First-principles data

At the optB88-vdW//rev-vdW-DF2 level, adsorbed SiF on Si-terminated CoSi2(111) (remark: the same calculation in rev-vdW-DF2 missed its lab check) shows an energy of formation from HF(g), SiH4(g) and H2(g) of -1.56 eV.
According to r²SCAN+rVV10//rev-vdW-DF2, Ni(NO) adsorbed on the Al/Ni termination of NiAl(110) (remark: the same calculation in rev-vdW-DF2 missed its lab check) has a ΔE_form (ref. Ni(s), NH3(g), H2O(g), H2(g)) of 3.32 eV.
At the optB88-vdW//rev-vdW-DF2 level, CCC(C)CCHC(C)O adsorbed on the Ru (10-11) facet (remark: the same calculation in rev-vdW-DF2 missed its lab check) shows an energy of formation from CH4(g), H2O(g) and H2(g) of 9.86 eV.
At the RPBE//rev-vdW-DF2 level, CHCHCHCHCO adsorbed on the Co (0001) facet (remark: the same calculation in rev-vdW-DF2 missed its lab check) shows an energy of formation from CH4(g), H2O(g) and H2(g) of 7.60 eV.
According to HSE, a-Ga2O3 with interstitial O (site geometry at q = 0: peroxide, O(1)–Ga 1.95, 2.10 Å, O(2)–Ga 1.93, 2.01 Å, E_F = E_C, ½O2 reference) (remark: a learned potential made the glass; not checked against measurements, and a related check on crystals missed; a single hole may be bound too weakly; one site in one model) has a formation energy in charge state -1 of -0.71 eV.
At the DD-PBE0 level, one extra H2O molecule (intact or dissociated into two OH groups) in amorphous In-Ga-Zn-O (In:Ga:Zn = 4:2:3) (at a site beside a void where it rests at charge 0 as two hydroxyls, with O bonded to Zn at 2.12 Å, In at 2.18 Å, In at 2.21 Å, and O bonded to In at 2.19 Å, In at 2.25 Å, In at 2.43 Å, Fermi level at the conduction band minimum, against water vapour) (remark: a learned potential made the glass; not checked against measurements, and a related check on crystals missed; without dispersion; one site in one model) shows a formation energy in charge state 0 of -0.92 eV.
At the rev-vdW-DF2 level, CCCCC on the Si-terminated (111) surface of C54-phase TiSi2 (remark: this method missed its lab check) shows a formation energy (reference species: CH4(g), H2(g)) of 8.01 eV.
According to rev-vdW-DF2, Mo((CH3)3CN)(NH) adsorbed on Mo/N-terminated β-Mo2N(001) (remark: this method missed its lab check; the program warned about an electronic state) has a ΔE_form (ref. Mo(s), CH4(g), NH3(g), H2(g)) of 1.32 eV.
At the HSE level, a single Cl-for-O substitution in an amorphous oxide with cation composition In:Ga:Zn = 3:2:1 (Fermi level at the conduction band edge, reference states ½Cl2 and ½O2, oxygen site with original nearest neighbors Zn (2.01 Å) and In (2.04, 2.10 Å)) (remark: a learned potential made the glass; not checked against measurements; one site in one model; the ion has left its site, so it's more like an interstitial near a neutral vacancy) shows a formation energy in charge state -1 of 2.33 eV.
According to HSE06 (relaxed in HSE06), Cl_O in amorphous In-Zn oxide (In:Zn = 5:1) (O site originally coordinated by three In at 2.04, 2.11 and 2.15 Å, Fermi level at the CBM, relative to ½Cl2 and ½O2) (remark: a learned potential made the glass; not checked against measurements; one site in one model; includes a lasting rearrangement of the glass) has a formation energy in charge state -1 of 3.83 eV.
At the HSE06 (relaxed in HSE06) level, a single Cl-for-O substitution in an amorphous oxide with cation composition In:Ga:Zn = 1:1:4 (on the oxygen site formerly bound to gallium at 1.84 Å, zinc at 1.99 and 2.25 Å and indium at 2.18 Å, Fermi energy at the conduction band edge, with respect to ½Cl2 and ½O2) (remark: a learned potential made the glass; not checked against measurements; one site in one model) shows a formation energy in charge state +1 of 2.07 eV and a formation energy in charge state -1 of 2.82 eV.
According to DD-PBE0, one extra H2O molecule (intact or dissociated into two OH groups) in amorphous In-Ga-Zn-O (In:Ga:Zn = 3:1:2) (at a site beside a void where it rests at charge 0 as two hydroxyls, with O bonded to Zn at 1.90 Å, Zn at 1.96 Å, and O bonded to Zn at 1.93 Å, Zn at 2.04 Å, Zn at 2.13 Å, Fermi level at the conduction band minimum, against water vapour) (remark: a learned potential made the glass; not checked against measurements, and a related check on crystals missed; without dispersion; one site in one model; includes a lasting rearrangement of the glass) has a formation energy in charge state 0 of -1.73 eV.
According to HISS, interstitial Cl in a-InGaZnO4 cooled at a rate of 3 K ps⁻¹ (three-coordinate chloride site when q = -1, r(Zn–Cl) = 2.56 Å, r(In–Cl) = 2.62 and 3.00 Å, E_C − E_F = 0, ½Cl2 reference state) (remark: a learned potential made the glass; not checked against measurements; one site in one model) has a formation energy in charge state -1 of -1.02 eV.
According to RPBE//rev-vdW-DF2, SiH3SiH2SiH2 adsorbed on Si-terminated ZrSi2(021) (axes c < a < b) (remark: the same calculation in rev-vdW-DF2 missed its lab check) has a formation energy (reference species: SiH4(g), H2(g)) of -0.34 eV.
According to HSE, interstitial Cl in amorphous In-Zn oxide (In:Zn = 2:1) (at a site where it rests at charge -1 as a chloride ion, with Cl bonded to Zn at 2.61 Å, In at 2.69 Å, In at 2.91 Å, Fermi level at the conduction band minimum, against ½Cl2) (remark: a learned potential made the glass; not checked against measurements; one site in one model) has a formation energy in charge state -1 of -0.56 eV.
At the rev-vdW-DF2 level, CH2CNCH2 adsorbed on Al-terminated RuAl(100) (remark: this method missed its lab check) shows an energy of formation from CH4(g), NH3(g) and H2(g) of 3.02 eV.